Simulation summary

We ran PBE+D3(BJ) on rhombohedral magnesium germanium nitride [R3m] and found that its elastic constant C33 is 291.2 GPa, its elastic constant C44 is 42.63 GPa, its Poisson's ratio (Hill average) is 0.292, its longitudinal speed of sound in a polycrystal is 6.970 km/s, its transverse speed of sound in a polycrystal is 3.775 km/s and its elastic Debye temperature is 543.8 K.
We ran rev-vdW-DF2 on hexagonal boron arsenide [P-6m2] and found that its elastic constant C33 is 24.23 GPa and its elastic constant C44 is 5.71 GPa.
We ran PBEsol on tetragonal beryllium selenate [I-4] and found that its elastic constant C33 is 68.92 GPa, its elastic constant C44 is 29.14 GPa, its Poisson's ratio (Hill average) is 0.164, its longitudinal speed of sound in a polycrystal is 4.509 km/s, its transverse speed of sound in a polycrystal is 2.859 km/s and its elastic Debye temperature is 397.6 K.
We ran LDA on tetragonal TlAg [P4/mmm] and found that its elastic constant C33 is 78.82 GPa, its elastic constant C44 is 3.99 GPa, its Poisson's ratio (Hill average) is 0.471, its longitudinal speed of sound in a polycrystal is 2.460 km/s, its transverse speed of sound in a polycrystal is 0.576 km/s and its elastic Debye temperature is 71.39 K.
When tetragonal GaSc2YN4 [P4/mmm] (lattice parameters set to YSc2InN4 values) is calculated with PBE, the elastic constant C33 is 193.5 GPa, the elastic constant C44 is 120.2 GPa, the Poisson's ratio (Hill average) is 0.197, the longitudinal speed of sound in a polycrystal is 7.337 km/s, the transverse speed of sound in a polycrystal is 4.508 km/s and the elastic Debye temperature is 633.7 K.
When trigonal Al3PAs2 [P3m1] (lattice parameters set to Ga3PAs2 values) is calculated with PBE, the elastic constant C33 is 142.8 GPa, the elastic constant C44 is 37.18 GPa, the Poisson's ratio (Hill average) is 0.251, the longitudinal speed of sound in a polycrystal is 6.302 km/s, the transverse speed of sound in a polycrystal is 3.633 km/s and the elastic Debye temperature is 423.9 K.
We ran r2SCAN on tetragonal Pb2TeS [P4/mmm] and found that its elastic constant C33 is 123.2 GPa, its elastic constant C44 is 16.16 GPa, its Poisson's ratio (Hill average) is 0.256, its longitudinal speed of sound in a polycrystal is 3.342 km/s, its transverse speed of sound in a polycrystal is 1.913 km/s and its elastic Debye temperature is 201.2 K.
We ran PBE+D3(BJ) on rhombohedral In2SeS [R3m] and found that its elastic constant C33 is 35.14 GPa and its elastic constant C44 is 10.39 GPa.
We ran r2SCAN on tetragonal In2PAs [P-4m2] and found that its elastic constant C33 is 91.48 GPa, its elastic constant C44 is 42.59 GPa, its Poisson's ratio (Hill average) is 0.283, its Vickers hardness (empirical estimate) is 4.851 GPa, its longitudinal speed of sound in a polycrystal is 4.546 km/s and its transverse speed of sound in a polycrystal is 2.499 km/s.
We ran PBEsol on trigonal GaScYN3 [P3m1] and found that its elastic constant C33 is 378.1 GPa, its elastic constant C44 is 79.24 GPa, its Poisson's ratio (Hill average) is 0.319, its longitudinal speed of sound in a polycrystal is 7.175 km/s, its transverse speed of sound in a polycrystal is 3.697 km/s and its elastic Debye temperature is 544.5 K.
We ran PBEsol on trigonal In4ScY3B4N12 [P3m1] and found that its elastic constant C33 is 91.58 GPa, its elastic constant C44 is 44.57 GPa, its Poisson's ratio (Hill average) is 0.263, its longitudinal speed of sound in a polycrystal is 5.230 km/s, its transverse speed of sound in a polycrystal is 2.965 km/s and its elastic Debye temperature is 423.8 K.
We ran BLYP on trigonal GaScCu2O4 [P-3m1] and found that its elastic constant C33 is 380.0 GPa, its elastic constant C44 is 27.94 GPa, its Poisson's ratio (Hill average) is 0.328, its longitudinal speed of sound in a polycrystal is 6.213 km/s, its transverse speed of sound in a polycrystal is 3.144 km/s and its elastic Debye temperature is 449.1 K.